[r²SCAN] CuMg11Sr (space group C2/m): mean Sr Bader volume = 22.5 Å^3, mean Mg Bader volume = 17.3 Å^3, mean Cu Bader volume = 60.0 Å^3
[r²SCAN] Al2Pt9Cr (space group P4/mmm): mean Cr Bader volume = 9.5 Å^3, mean Pt Bader volume = 17.5 Å^3, mean Al Bader volume = 5.1 Å^3
[r²SCAN] Ag5AsSe6 (space group C2/m): mean Ag Bader volume = 18.3 Å^3, mean As Bader volume = 16.9 Å^3, mean Se Bader volume = 23.8 Å^3
[r²SCAN+rVV10] Eu2(C4O4)2(C2O4)·4H2O (space group P21/c): mean Eu Bader volume = 14.8 Å^3, mean H Bader volume = 1.9 Å^3, mean C Bader volume = 7.4 Å^3, mean O Bader volume = 15.9 Å^3
[r²SCAN] LiYbGaF6 (space group P-31c): mean Li Bader volume = 2.9 Å^3, mean Yb Bader volume = 15.4 Å^3, mean Ga Bader volume = 6.5 Å^3, mean F Bader volume = 14.5 Å^3
[r²SCAN+rVV10] Mg2ZnBi2 (space group Ibam): mean Mg Bader volume = 8.0 Å^3, mean Zn Bader volume = 19.0 Å^3, mean Bi Bader volume = 45.1 Å^3
[r²SCAN] In2MgCa3 (space group Cmmm): mean Ca Bader volume = 16.3 Å^3, mean Mg Bader volume = 32.7 Å^3, mean In Bader volume = 46.1 Å^3
[r²SCAN] SnFe4P12 (space group Im-3): mean Fe Bader volume = 10.1 Å^3, mean Sn Bader volume = 17.5 Å^3, mean P Bader volume = 15.2 Å^3
[r²SCAN] PdRh6Mo5 (space group Immm): mean Mo Bader volume = 13.3 Å^3, mean Rh Bader volume = 15.3 Å^3, mean Pd Bader volume = 15.1 Å^3
[r²SCAN] ZnAu2Ag9 (space group P4/mmm): mean Ag Bader volume = 16.8 Å^3, mean Au Bader volume = 19.9 Å^3, mean Zn Bader volume = 13.8 Å^3
[r²SCAN+U] VInO2 (space group C2/m): mean In Bader volume = 19.6 Å^3, mean V Bader volume = 7.9 Å^3, mean O Bader volume = 12.2 Å^3
[r²SCAN] TiMgSc2O (space group P4/mmm): mean Sc Bader volume = 15.3 Å^3, mean Mg Bader volume = 7.9 Å^3, mean Ti Bader volume = 29.2 Å^3, mean O Bader volume = 12.0 Å^3